{"formula": "Si vacancy with added 2 H near the interface of HfO2/SiO2 on Si(001)", "case": "3.0 Å below the upper SiO₂/Si(001) interface (interface 1), in the Si", "xc": "HSE06", "remark": "one site in one model; this method missed its lab check", "thermodynamic charge-state transition energy (0/-1) from the top of the silicon valence band [eV]": 0.95}
{"formula": "sulfur atom adsorbed on the (110) surface of tantalum", "case": "S at 1.6 at./nm², strongest binding site", "xc": "BEEF-vdW on rescaled rev-vdW-DF2 geometries", "remark": "the same calculation in rev-vdW-DF2 missed its lab check on pure metals", "reaction energy for H₂S(g) → S(ads) + H₂(g) (negative if exothermic) [eV]": -3.34}
{"formula": "gas-phase protonolysis TS for Ta(NH₂)₂F₃ + NH₃ → Ta(NH₂)₃F₂ + HF", "case": "via the spin-singlet route", "xc": "ωB97X-D3(BJ)", "length of the Ta-F bond being cleaved [Å]": 2.98, "MBO(Ta–F) for the breaking bond": 0.13, "length of the H-N bond being cleaved [Å]": 1.58, "MBO(H–N) for the breaking bond": 0.21, "r(Ta–N) for the bond being formed [Å]": 2.07, "Mayer bond order between the bond-forming Ta and N atoms": 0.90}
{"formula": "CHCHCCHC(ads) on the mixed Mo–Si termination of tetragonal MoSi₂(110)", "xc": "rev-vdW-DF2", "shortest C–Si bond length between adsorbate and surface [Å]": 1.85, "shortest C–Mo bond length between adsorbate and surface [Å]": 2.27, "longest intra-adsorbate C-C bond length [Å]": 1.46, "d_C–H of the adsorbed species [Å]": 1.10}
{"formula": "In-Ga-Zn oxide (amorphous, 2:1:2 metal atomic ratio)", "case": "Zn atom (bonded to 4 O; 2.72 Å from the defect) at interstitial H (charge +1; as a hydroxyl; nearest metals Zn at 2.5 Å, In at 2.7 Å, Zn at 2.7 Å, In at 2.8 Å and In at 3.5 Å)", "xc": "r2SCAN", "remark": "such values missed their lab check; a learned potential made the glass; includes a lasting rearrangement of the glass", "nuclear quadrupole coupling constant C_Q of ⁶⁷Zn [MHz]": 19.3, "EFG tensor asymmetry": 0.51}
{"formula": "hydroxyl-covered anatase TiO₂(001) with a terminal OH density of 4.7 × 10¹⁴ cm⁻²", "case": "surface Ti atom (bonded to 5 O, and to F of the adsorbate; 1.6 Å below the adsorbate-free surface's top heavy atom; one of 2 alike) beside reacted XeF2 (split into Xe (with no bond to the surface) and 2 × F (on Ti)), θ = 0.78 nm⁻²", "xc": "r2SCAN+rVV10", "remark": "the real surface's full reconstruction is left out; other products may be lower", "shortest Ti–O bond length [Å]": 1.76, "Ti-O bond length (max) [Å]": 2.39, "r(Ti_surf–F_ads) [Å]": 1.80}
{"formula": "one additional C atom incorporated in an amorphous Ru₇₂B₂₈ matrix", "case": "in a single cell, at the most stable site, nearest Ru atoms at 2.01, 2.02, 2.04, 2.08, 2.09, 2.28 Å, bare DFT energy without ZPE", "xc": "PBEsol on rescaled r2SCAN geometries", "remark": "not checked against measurements; a learned potential made the glass", "solution energy per atom at the lowest-energy site, referenced to diamond [eV]": 0.14}
{"formula": "silicon vacancy close to the Si(111)/SiO₂ interface", "case": "site bonded to 1 O + 3 Si, 0.7 Å into Si from interface 2", "xc": "HSE06", "remark": "one site in one model", "net spin moment of the cell at charge 0 [μ_B]": 0.00, "shortest O-Si distance across the vacancy in charge state 0 [Å]": 1.71}
{"formula": "In-Ga-Zn oxide (amorphous, 2:3:1 metal atomic ratio)", "case": "In atom (bonded to 5 O; 3.74 Å from the defect) at an O vacancy (charge +2; the missing O was bonded to 2 In, 1 Ga and 1 Zn; nearest metals In at 2.3 Å, In at 2.6 Å, Zn at 2.7 Å, Ga at 2.7 Å and In at 3.4 Å)", "xc": "r2SCAN", "remark": "not checked against measurements; a learned potential made the glass; without the cell's charged background, about 0.2 eV higher per unit of positive charge; with the core hole its sign may differ", "initial-state ΔBE(In 1s) vs. the In mean in the defect-free film [eV]": -0.15, "change in the atom's initial-state In 1s binding energy on introducing the defect [eV]": -0.10}
{"formula": "the reaction MoCl5* + Zn* → MoCl4* + ZnCl* on Mo(110) precovered with 14.3 Zn per nm²", "case": "1.12 nm² cell", "xc": "harmonic transition-state theory on optB88-vdW//rev-vdW-DF2", "remark": "the same calculation in rev-vdW-DF2 missed its lab check on clean surfaces' barriers; close to its periodic image, so may depend on the cell's size; the path may rise further; only an estimate, as no saddle converged; may be too fast, as any rise to the separated fragments isn't counted", "base-10 logarithm of the per-site forward rate constant in s⁻¹ at 200 °C and unit coverages": 9.9, "base-10 logarithm of the per-site forward rate constant in s⁻¹ at 300 °C and unit coverages": 10.2, "base-10 logarithm of the per-site forward rate constant in s⁻¹ at 400 °C and unit coverages": 10.5}
{"formula": "C diffusion along the coincidence interface between Ir (111) and the N-terminated (0001) face of WC-type TaN", "case": "commensurate 16:13 interface supercell, rotated 13.9°, TaN strained 2.7%/2.7%", "xc": "r2SCAN", "remark": "this method missed its lab check; an idealized interface", "solute segregation energy from the preferred site in bulk iridium (negative for binding) [eV]": -2.02}
{"formula": "monoclinic zirconium dioxide", "case": "N_O center, oxygen site having 3 zirconium neighbours, mean distance 2.09 Å, excess of spin-up over spin-down worth 0 μB at charge +5 and 1 μB at charge +4", "xc": "DD-r2SCAN", "remark": "it has rearranged away from the named sites; such barriers missed their lab check, and real ones can be far lower", "Marcus electron-capture barrier, q = +5 [eV]": 2.19}
{"formula": "clean (111) surface of rhodium", "case": "adsorbed product of the step WCl4* → WCl3* + Cl* (earlier: WCl5 dissociates at its bond to Cl), θ = 1.01 nm⁻²", "xc": "r2SCAN on r2SCAN+rVV10 geometries", "remark": "the product may have lower forms", "WF after adsorption [eV]": 5.27}
{"formula": "Sb_3 supported on hydroxylated α-Al₂O₃ (0001) with 15.3 bridging OH/nm²", "case": "lowest-energy geometry found, no chemical reaction with the support", "xc": "r2SCAN+rVV10", "remark": "this method missed its lab check; the flat form isn't level", "island binding energy per atom with respect to well-separated adatoms (> 0 if bound) [eV]": 1.60, "binding energy of one atom to the rest of the adsorbed cluster, relative to an isolated adatom (positive if bound) [eV]": 2.30, "mean adsorption energy per atom relative to free atoms (positive = exothermic) [eV]": 2.06}
{"formula": "wurtzite aluminum nitride", "sg": "P6₃mc", "case": "Li_Al–Ge_Al, charge +1, spin 1, about C1 symmetry, nucleus: Al with 4 N at 1.86 to 1.90 Å, 4.61 Å from the atom with the most spin", "xc": "HSE06", "remark": "the ground state is unsure; the isotropic part lacks core polarization", "²⁷Al principal hyperfine constant A_ii (smallest in magnitude) [MHz]": -12.7, "²⁷Al principal hyperfine constant A_ii (middle in magnitude) [MHz]": -14.4, "largest-magnitude principal value of the ²⁷Al hyperfine tensor [MHz]": -14.8}
{"formula": "α-cristobalite SiO₂(101) slab bearing 4.9 single silanols (≡Si-OH) per square nanometer of surface", "case": "gain peak (mostly the O-H stretch of hydrogen-bonded OH bonded to Si; the higher in wavenumber of 2 such) in the infrared difference spectrum (after less before, reacting groups only, field normal to the surface, 20 cm-1 line width) of the step Al-O-H* + Hf(NMe2)4 → Al-O-Hf(NMe2)3* + HNMe2 (earlier: AlMe3 monomer binds at O-H and loses Me as CH4, then H2O replaces the grafted group's Me with OH, releasing CH4 (twice)), cell area 1.6 nm²", "xc": "r2SCAN+rVV10", "remark": "such values missed their lab check in r2SCAN+rVV10; the product may have lower forms", "harmonic frequency [cm-1]": 3160}
{"formula": "rutile GeO2", "sg": "P42/mnm", "case": "As on Ge's site next to As on Ge's site, charge +1, spin 1/2, about C2v symmetry, nucleus: O with 2 As at 1.81 to 2.01 Å and 1 Ge at 1.95 Å, 2.01 Å from the atom with the most spin, mean of 2 alike", "xc": "HSE06", "remark": "this charge is never the stable one", "¹⁷O hyperfine coupling (A_xx + A_yy + A_zz)/3 [MHz]": -121, "axial component of the ¹⁷O hyperfine tensor, (A∥ − A_iso)/2 [MHz]": -14.7, "eQV_zz/h at the ¹⁷O nucleus [MHz]": 9.09, "asymmetry parameter of the electric-field-gradient (EFG) tensor": 0.54, "Voronoi spin population of the atom [electrons]": 0.092, "s contribution to the site's PAW-sphere spin magnetisation [electrons]": 0.013}
{"formula": "amorphous oxide of Ga and Zn in the atomic ratio 1:5", "case": "Zn atom (bonded to 4 O; 3.18 Å from the defect) at an O vacancy holding one H (charge +1; as H on metal; the missing O was bonded to 2 Ga and 1 Zn; nearest metals Ga at 1.9 Å, Ga at 2.0 Å, Zn at 2.6 Å, Zn at 3.0 Å and Zn at 3.4 Å)", "xc": "LAK on r2SCAN geometries", "remark": "such values missed their lab check; a learned potential made the glass", "nuclear quadrupole coupling constant C_Q of ⁶⁷Zn [MHz]": -11.3}
{"formula": "the gas-phase ligand exchange SiHCl(CH3)2 + SiH4 → SiH2ClCH3 + SiH3CH3", "xc": "ωB97X-D3(BJ)", "reaction entropy change ΔS at 298 K and a pressure of 1 bar [J/(mol K)]": 13.7, "zero-point energy correction to the reaction enthalpy [kJ/mol]": 2.9}
{"formula": "bixbyite indium(III) oxide", "sg": "Ia3̄", "case": "substitutional vanadium impurity at the indium site, charge 0, spin 1, on the In site with 6 O at a mean 2.19 Å, about C2 symmetry, nucleus: In with 6 O at 2.13 to 2.24 Å, 3.82 Å from the atom with the most spin, mean of 2 alike", "xc": "HSE06", "remark": "the isotropic part lacks core polarization", "¹¹⁵In hyperfine A-tensor eigenvalue with the smallest absolute value [MHz]": 12.9, "¹¹⁵In A-tensor principal component (middle in magnitude) [MHz]": 13.0, "largest-magnitude principal component of the indium-115 hyperfine interaction [MHz]": 14.7}
{"formula": "a free-standing (100) film of 6 cation layers cut from polar orthorhombic (Pca21) Hf0.5Zr0.5O2", "case": "polar axis c, Hf and Zr in alternate planes, 1×2 cell, bare, doped with 2 Sc for Hf and 1 O vacancy per 51 Å² cell, dopants in the second cation layer at the face with the lower vacuum level before doping", "xc": "r2SCAN on r2SCAN+rVV10 geometries", "remark": "the same calculation in r2SCAN+rVV10 missed its lab check; the doped film is only metastable; the doped film is only metastable with the dopants in the middle; includes a rearrangement of a face with the dopants in the middle", "E_seg, energy with the dopants at the segregated site minus that with them at the film center [eV per Sc]": -0.085}
{"formula": "amorphous oxide of Ga and Zn in the atomic ratio 2:1", "case": "O atom (bonded to 2 Ga and 1 Zn; 2.77 Å from the defect) at interstitial H (charge +1; as a hydroxyl; nearest metals Zn at 2.3 Å, Ga at 2.4 Å, Ga at 2.9 Å, Zn at 3.0 Å and Ga at 3.1 Å)", "xc": "HSE06 on r2SCAN geometries", "remark": "such values missed their lab check; a learned potential made the glass; includes a lasting rearrangement of the glass", "¹⁷O quadrupolar coupling constant C_Q [MHz]": 5.19}
{"formula": "diffusion of H along the fcc Cu Σ5 (310)[001] symmetric tilt GB", "xc": "r2SCAN", "remark": "this method missed its lab check", "energy barrier for interstitial hydrogen migration parallel to [001] [eV]": 0.19, "energy barrier for interstitial hydrogen migration parallel to [13̄0] [eV]": 0.22}
{"formula": "prereaction complex for the ligand exchange TaH₂(CH₃O)₃(g) + BH₃(g) → TaH₃(CH₃O)₂(g) + BH₂OCH₃(g)", "case": "2S+1 = 1", "xc": "ωB97M-V//ωB97X-D3(BJ)", "remark": "not checked against measurements", "enthalpy at 298 K with respect to the infinitely separated reactants [kJ/mol]": -171.2}
{"formula": "formation of [Mn(C₂H₃O₂)₂(H₂O)₃] from [Mn(C₂H₃O₂)(H₂O)₄]⁺ and C₂H₃O₂⁻ in aqueous solution with loss of H₂O", "case": "ligand, in any protonation state: acetate", "xc": "PBE0-D3(BJ)/SMD//B3LYP-D4 with 12 explicit outer waters", "remark": "the same calculation in ωB97M-V/SMD missed its lab check; the method's mean absolute error on like measurements is 3.3 log units; a structure keeps a stray imaginary mode", "log₁₀ K_bind (25 °C)": 3.2}
{"formula": "hydroxylated m-HfO₂(1̄11) with 2.3 terminal and 2.3 bridging OH groups per nm²", "case": "band of the bend of CH bonded to two C and Ru (mixed with the C-C stretch of CH bonded to two C and Ru; the highest in wavenumber of 4 such; one mode per cell) at the reacting site after the step O-H* + Ru(EtCp)(dmpd) → O-Ru(EtCp)* + Hdmpd (dmpd = 2,4-dimethylpentadienyl), cell area 1.3 nm²", "xc": "rev-vdW-DF2", "remark": "not checked against measurements; the product may have lower forms", "infrared band strength per cell for out-of-plane polarisation [km/mol]": 0.1}
{"formula": "hexagonal VSi₂ (vanadium disilicide)", "sg": "P6₂22", "case": "freestanding 0.61-nm-diameter nanowire oriented along the [0001] direction, modeled as a periodic V₅Si₁₀ cell of 15 atoms", "xc": "PBEsol on rescaled r2SCAN geometries", "remark": "partly reconstructed from the ideal cut; functionals differ widely on its moments; its moments gain little, and may vanish with more k-points", "density of states at the Fermi level [states/(eV atom)]": 0.670}
{"formula": "H interstitial near the amorphous La₂O₃/amorphous HfO₂ interface", "case": "0.7 Å from interface 1 in a-La₂O₃, bonded to 1 O for q = +1 and to 1 Hf + 2 La for q = -1", "xc": "r2SCAN", "remark": "one site in one model; a metastable level in HSE06; not converged with the cell's size; the same calculation in HSE06 missed its lab check", "E_t − E_v (0/-1), a-La₂O₃ [eV]": 0.52}
{"formula": "breakdown of CHCCCO already adsorbed on iridium (100) into CHCC* and CO*", "xc": "RPBE//rev-vdW-DF2", "activation energy from the adsorbed reactant [eV]": 0.45}
{"formula": "Co(acac)3 adsorbed on Si-terminated CoSi2(111) precovered with 4.0 CH3 per nm²", "case": "1.49 nm² cell, acac: acetylacetonate", "xc": "r2SCAN+rVV10//rev-vdW-DF2", "remark": "the same calculation in rev-vdW-DF2 missed its lab check on clean surfaces", "adsorption energy E_ads (negative = bound) [eV]": -0.83}
{"formula": "elementary step (CH₃)₂NNH₂* + * → CH₃N(CH₃)NH* + H* on Pt(111)", "xc": "harmonic transition-state theory on r2SCAN+rVV10//rev-vdW-DF2", "remark": "the same calculation in rev-vdW-DF2 missed its lab check on barriers", "lg(k_fwd/s⁻¹) at 200 °C": 4.7, "lg(k_fwd/s⁻¹) at 300 °C": 6.0, "lg(k_fwd/s⁻¹) at 400 °C": 6.9, "log10 of the reverse reaction rate per site in s⁻¹ at unit coverages and 300 °C": 3.4, "base-10 logarithm of the reactive sticking coefficient at 300 °C": 0.0}
{"formula": "Si(OEt)4 adsorbed on Ge(100)-(2×1), with one OH and one H on each dimer, and every OH on the same side of the row", "case": "adsorbed without dissociation, 0.78/nm²", "xc": "rev-vdW-DF2//r2SCAN+rVV10", "remark": "not checked against measurements", "adsorption energy (negative if bound) [eV]": -0.97}